With HSE06, we obtain for a (100)-oriented surface of BaSrBiF₂ (No. 107) (thickness t = 6.2 Å) a calculated band gap E_g of 0.0 eV. Calculations on a (101)-oriented surface of Au₂In (No. 140) (thickness t = 11.4 Å) with r²SCAN+D3(BJ)-ATM yield a density of electronic states g(E) within roughly 0.2 eV on either side of the Fermi level of 0.355 states/eV per atom. Calculations on a (110)-oriented surface of MoCu₄ (No. 139) (thickness t = 3.6 Å) with PBEsol yield a surface energy γ of 2.0 J/m^2. Calculations on a (112̄0)-oriented surface of Pt₃Ni₄ (No. 166) (thickness t = 4.0 Å) with r2SCAN yield a density of electronic states g(E) within roughly 0.2 eV on either side of the Fermi level of 0.822 states/eV per atom, a spin polarisation in the vicinity of the Fermi level of -51.88 % and a maximum spin magnetic moment on a single atom of 1.124 Bohr magnetons. Calculations on the (001) surface of NaCdAs (Pnma) (8.0 Å film) with r2SCAN yield an ionization potential of 3.2 eV. With HSE06, we obtain for a (010)-oriented surface of Ca₂MgS₃ (No. 71) (thickness t = 13.8 Å) an ionization potential of 5.6 eV. With PBEsol+DMFT, we obtain for HfTiV2O8 (Cmmm) a highest long-lived on-site d-electron moment in the paramagnetic (PM) phase of 0.989 Bohr magnetons and a max. instantaneous d moment of 1.539 Bohr magnetons. With OFR2, we obtain for NbPd₅Al (No. 123) a density of electronic states g(E) within roughly 0.4 eV on either side of the Fermi level of 0.485 states/eV per atom. With r2SCAN, we obtain for Sc3Hf5N8 (R-3m) a density of electronic states g(E) within roughly 0.4 eV on either side of the Fermi level of 0.247 states/eV per atom. Calculations on a neutral tin vacancy (site 5 of 5) in Sn₅Si₂Ge₇ (No. 160) (42-site supercell, all Δμ = 0 relative to the elemental phases) with rev-vdW-DF2 (remark: doubtful: it includes the strain energy of another functional's geometry) yield a formation enthalpy of -0.5 eV. Calculations on an indium-on-tin substitution in Ti₃Sn (No. 221) (substituted fraction x = 1/8) with PBEsol yield a substitutional energy of 0.6 eV. Calculations on Pd substituting for Al in rhombohedral BiAlO3 (R3c) (1 in 8) with PBEsol yield a substitutional energy of 7.9 eV. Calculations on Pt substituting for Au (5-fold site) in YAu2Al4Si (P4/nmm) (1 in 8) with HSE06 yield a density of electronic states g(E) within roughly 0.4 eV on either side of the Fermi level of 0.202 states/eV per atom. With HSE06, we obtain for Ca2GeSiN4 (I-4) a calculated widest gap in the density of states around E_F of 5.001 eV and a calculated HOMO-LUMO gap of 5.001 eV. Calculations on Y₂Sc₃AlN₆ (No. 5) with r²SCAN+SOC yield a calculated widest gap in the density of states around E_F of 0.751 eV and a calculated HOMO-LUMO gap of 0.751 eV. Calculations on Bi substituting for Co in L10 CoPt (P4/mmm) (1 in 16) with PBEsol (remark: doubtful) yield a total spin moment m_s of the cell of 33.56 Bohr magnetons. Calculations on PtPdIn (No. 12) with MS0 yield a calculated band gap E_g of 0.0 eV. Calculations on a neutral tungsten vacancy (site 2 of 3) in W₃Si₅C₈ (No. 8) (32-site supercell, all Δμ = 0 relative to the elemental phases) with r²SCAN+SOC (remark: doubtful: it includes the strain energy of another functional's geometry) yield a formation enthalpy of 1.9 eV. With LDA, we obtain for a (110)-oriented surface of CaYRh₂ (No. 123) (thickness t = 7.1 Å) (remark: doubtful: it includes the strain energy of another functional's geometry) a surface energy γ of 1.6 J/m^2. Calculations on Cu₄In₃AlO₈ (No. 12) with r2SCAN yield a cell parameter a of 11.61 Å, a b-axis lattice constant of 3.181 Å and a lattice parameter c of 11.16 Å. Calculations on a tantalum-on-copper substitution in chalcopyrite copper gallium diselenide (substituted fraction x = 1/8) with r²SCAN+rVV10 yield a total spin moment m_s of the cell of 0.074 Bohr magnetons and a maximum spin magnetic moment on a single atom of 0.063 Bohr magnetons. With WC, we obtain for the (11-20) surface of W2MoCrN4 (P-6m2) (4.2 Å film) (remark: doubtful: it includes the strain energy of another functional's geometry) a surface energy γ of 2.7 J/m^2. Calculations on a (101)-oriented surface of anatase titanium dioxide (thickness t = 7.0 Å) with HSE12s yield an electron affinity (EA) of 4.2 eV. Experimentally, TiO2 (anatase, I41/amd) has an electron affinity of 4.1 eV (conduction band minimum relative to vacuum). With HSE06, we obtain for Zn substituting for Cd (site 3 of 4) in Cd4Hg3Te7 (C2) (1 in 8) (remark: doubtful: it includes the strain energy of another functional's geometry) a substitutional energy of 0.0 eV. Calculations on a sodium-on-cobalt substitution in Co₂FeSi (No. 225) (substituted fraction x = 1/16) with HSE06 yield a density of electronic states g(E) within roughly 0.4 eV on either side of the Fermi level of 0.138 states/eV per atom, a spin polarisation in the vicinity of the Fermi level of 69.02 %, a total spin moment m_s of the cell of 46 Bohr magnetons and a maximum spin magnetic moment on a single atom of 3.326 Bohr magnetons. Calculations on a boron-on-carbon substitution (site 4 of 8) in Ta₄MoSi₃C₈ (No. 156) (substituted fraction x = 1/24) with PET-OMat-S (machine-learned potential) yield a substitutional energy of 0.3 eV. Calculations on BaMg2S3 (Immm) with HSE06 yield a calculated band gap E_g of 2.9 eV. With LDA, we obtain for neutral antisite tin on the germanium sublattice (site 1 of 5) in ordered Sn₀.₂₅Ge₀.₆₂₅Si₀.₁₂₅ (No. 25) (32-site supercell, all Δμ = 0 relative to the elemental phases) a formation enthalpy of 0.2 eV. With PBEsol, we obtain for Pd₅Ag₂Au₂Sn₃ (No. 44) a formation energy per atom of -0.3 eV atom⁻¹. Calculations on the (100) surface of TiVAs (P4/nmm) (10.6 Å film) with LDA yield a density of electronic states g(E) within roughly 0.2 eV on either side of the Fermi level of 0.906 states/eV per atom. With HSE06, we obtain for a (100)-oriented surface of InGa₂As₂Sb (No. 44) (thickness t = 8.4 Å) (remark: doubtful: it includes the strain energy of another functional's geometry) a surface energy γ of 0.5 J/m^2. Calculations on La2AgGa10 (C2/m) with PET-OMAD-S (machine-learned potential) yield a volume per atom of 20 Å³/atom.